First-principles data

crystal	space group	case	method	calculated band gap [eV]	measured
Ta5VCr2	I4/mmm	+4.5% biaxial strain in (110), no Poisson relaxation	DFT-HSE06	0.0	-
La4FeCuCo2Ge8	Cm	at p = 5 GPa	DFT-r2SCAN	0.0	-
molybdic oxide-II	P21/m	-0.5% equibiaxial strain in (001)	DFT-HSE06	3.1	unstrained MoO3 (Pnma): band gap 2.9 eV (direct)
C3H6N10O3	P1	at 8 GPa	mBEEF	1.3	-
Hf2WPt	P4/mmm	-	DFT-r2SCAN	0.0	-
LiLuNiPb	F-43m	+1.5% biaxial strain in (001), no Poisson relaxation	DFT-PBEsol	0.3	-
Mo5Ru3Ni2	Cm	at p = 5 GPa	DFT-HSE06	0.0	-
ordered In0.25Ga0.75Ni	R-3m	uniaxially strained by +4.5% along [11-20]	DFT (LDA)	0.0	-